Simulation summary

According to HSE06 hybrid DFT, a Ta substitutional on Hf neighboring a Zr substitutional on Hf in orthorhombic HfO2 (Pca2_1, #29) (charge -1, spin 1, about C1 symmetry, nucleus: Hf with 7 O at 2.05 to 2.22 Å, 3.46 Å from the atom with the most spin) (remark: the electron may be partly the host's own) has a Voronoi atomic spin population ρ of 0.011 electrons, a PAW-sphere s spin population of the atom of 0.001 electrons and an atomic d spin population ρ_d (PAW sphere) of 0.010 electrons.

At the HSE06 hybrid DFT level, Al on Si's site next to Au on Si's site in diamond cubic Si (Fd-3m) (charge 0, spin 1, about C3v symmetry, nucleus: Au with 3 Si at 2.42 Å and 1 Al at 2.56 Å, part of the defect and with the most spin) (remark: the ground state is unsure) shows a Voronoi atomic spin population ρ of 0.312 electrons, a PAW-sphere s spin population of the atom of -0.009 electrons, a site-projected net spin of p character (PAW sphere) of 0.163 electrons and an atomic d spin population ρ_d (PAW sphere) of 0.054 electrons.

According to PBEsol on HSE06 geometries, a Nb substitutional on Si in 4H-SiC (4H polytype, charge 0, spin 1/2, on the quasi-cubic site of Si, about C1 symmetry, nucleus: Si with 4 C at 1.85 to 1.89 Å, 3.11 Å from the atom with the most spin) (remark: not fully relaxed) has a Voronoi atomic spin population ρ of 0.015 electrons.